C12H14O16Zn3 (P-1, no. 2) by r²SCAN + spin-orbit coupling => valence spin splitting 0.00 meV, valence spin splitting coefficient α 0.00 eV Å, conduction spin splitting 0.00 meV, conduction spin splitting coefficient α 0.00 eV Å
KZn(CO3)F (P-6c2, no. 188) by r²SCAN + spin-orbit coupling => valence spin splitting 0.00 meV, conduction spin splitting 0.00 meV
CsRbGeI4 (I4mm, no. 107) by r²SCAN + spin-orbit coupling => valence spin splitting 0.00 meV, valence spin splitting coefficient α 0.18 eV Å, conduction spin splitting 0.00 meV, conduction spin splitting coefficient α 0.11 eV Å
Cs2RbTlF4 (P2/m, no. 10) by r²SCAN + spin-orbit coupling => valence spin splitting 0.00 meV, valence spin splitting coefficient α 0.00 eV Å, conduction spin splitting 0.00 meV, conduction spin splitting coefficient α 0.00 eV Å
BaInBi (P3m1, no. 156) by r²SCAN + spin-orbit coupling => valence spin splitting 380 meV, conduction spin splitting 160 meV
YPS4 (P-1) by r²SCAN + spin-orbit coupling => valence spin splitting 0.00 meV, valence spin splitting coefficient α 0.00 eV Å, conduction spin splitting 0.00 meV, conduction spin splitting coefficient α 0.00 eV Å
ICl2 (P1) by r²SCAN + spin-orbit coupling => valence spin splitting 87 meV, conduction spin splitting 110 meV, conduction spin splitting coefficient α 0.61 eV Å
pyrite PtN2 by r²SCAN + spin-orbit coupling => valence spin splitting 0.00 meV, valence spin splitting coefficient α 0.00 eV Å, conduction spin splitting 0.00 meV, conduction spin splitting coefficient α 0.00 eV Å
C9H13ClN2O2 (P-1, no. 2) by r²SCAN + spin-orbit coupling => valence spin splitting 0.00 meV, valence spin splitting coefficient α 0.00 eV Å, conduction spin splitting 0.00 meV, conduction spin splitting coefficient α 0.00 eV Å
KCdZnBr5 (C2/c, no. 15) by r²SCAN + spin-orbit coupling => valence spin splitting 0.00 meV, valence spin splitting coefficient α 0.00 eV Å, conduction spin splitting 0.00 meV, conduction spin splitting coefficient α 0.00 eV Å
C8H7NS (P21) by r²SCAN + spin-orbit coupling => valence spin splitting 0.00 meV, conduction spin splitting 0.00 meV
PbYInBr6 (P-31c, no. 163) by r²SCAN + spin-orbit coupling => valence spin splitting 0.00 meV, valence spin splitting coefficient α 0.00 eV Å, conduction spin splitting 0.00 meV, conduction spin splitting coefficient α 0.00 eV Å